compound & space group & system & theory & remark & result \\
\hline
La₇Pt₂Te₂ & #44 & Zr_{La} (3-fold site), 1 in every 21 substituted & vdW-DF & - & N(E) within ~0.4 eV of EF 1.126 states/eV per atom \\
ZrTiGe₂O₈ & #8 & neutral V_{O} (site 8 of 8), supercell size: 36 atoms & DD-r²SCANH & - & computed largest spacing between adjacent energy levels near the Fermi level 3.700 eV; computed electronic gap between occupied and empty levels 1.715 eV \\
NaB₆C & #38 & - & PET-MAD-S 1.6 (machine-learned potential) & - & elastic Debye temperature θD 1346 K \\
silver indium ditelluride (AgInTe₂) & #156 & (112̄0) slab, d_slab = 4.6 Å & GGA-PBEsol & - & valence band maximum below the vacuum level 5.4 eV \\
Y₆ScGaN₈ & #166 & neutral Hᵢ, pure-element reservoirs, 48-atom supercell & r²SCAN & - & defect formation energy 0.4 eV \\
NbCo₂ & #227 & Ru_{Nb}, 1 in every 8 substituted & r²SCAN & doubtful: the cells may be in different spin or electronic states, so their differences needn't come from the stated change & N(E) within ~0.4 eV of EF 1.087 states/eV per atom; total spin magnetic moment of the cell 28.67 μ_B \\
In3AlN3As & P3m1 & Sn substituting for As, 1 in 4 & r²SCAN+rVV10 & - & N(E) within ~0.4 eV of EF 0.110 states/eV per atom \\
Sc₅Ru₄Rh & #123 & (101) slab, d_slab = 9.3 Å & GGA-PBEsol & - & specific surface energy 2.4 J m⁻² \\
TiCoAl & I4mm & Zr substituting for Ti, 1 in 9 & HSE & - & N(E) within ~0.4 eV of EF 0.613 states/eV per atom \\
MgV₄GaC₂ & #187 & (112̄0) slab, d_slab = 7.3 Å & HSEsol & - & computed band gap Eg 0.0 eV \\
Nb₆PtAl & #200 & - & r²SCAN & - & length of lattice vector a 5.176 Å \\
Nb₂CoPtGe₂ & #26 & - & r²SCAN & - & computed band gap Eg 0.0 eV \\
YInSe3 & P21/m & - & BEEF-vdW & - & computed band gap Eg 1.4 eV \\
BeSnSb₂ & #122 & - & r²SCAN & - & length of lattice vector a 6.078 Å; unit cell dimension c 12.20 Å; volumetric mass density 5.471 g/cm³; mean NN distance 2.558 Å; minimum distance between any two atoms 2.468 Å \\
pyrite-type stannic oxide & #205 & Lu_{Sn}, 1 in every 8 substituted & GGA-PBEsol & - & total spin magnetic moment of the cell 1 μ_B; largest local magnetic moment (spin contribution) 0.078 μ_B \\
KRbTiBrCl5 & Imm2 & - & r²SCAN & - & computed band gap Eg 2.1 eV \\